Simulation summary

| compound | symmetry | system | theory | remark | result |
|---|---|---|---|---|---|
| Sc6CoO12 | R-3 | - | SevenNet-l3i5 (machine-learned potential) | without LO-TO splitting | ω_max(Γ) 596 cm-1 |
| HGaO2 | R3m | - | PBEsol on HSE06 bands + spin-orbit coupling | - | direction-averaged μe at room temperature 116.5 cm² V⁻¹ s⁻¹; electron mobility (⊥ c, 300 K) 131.8 cm² V⁻¹ s⁻¹; electron mobility (∥ c, 300 K) 85.96 cm² V⁻¹ s⁻¹ |
| BaTa2O6 | Pbam | - | MACE-MPA-0 (machine-learned potential) | - | ΔEf -3.18 eV/atom |
| BaAgIn6 | P4/mmm | - | HSE06 hybrid DFT | - | calculated bandgap energy 0.00 eV |
| Mg6La4AgAu | Fmm2 | - | HSEsol | - | calculated bandgap energy 0.00 eV |
| CaTl2Te4 | Cccm | cell parameters taken from CaIn2Te4 | r2SCAN meta-GGA | - | mean NN distance 2.933 Å; average distance from the Tl site to its 4 nearest neighbors 2.912 Å |
| CaCuAgIn | F-43m | - | HSE06 hybrid DFT | without LO-TO splitting | ω_max(Γ) 206 cm-1 |
| Ca3Ta2O8 | R-3m | - | r2SCAN meta-GGA | - | low-frequency dielectric constant 36.6 |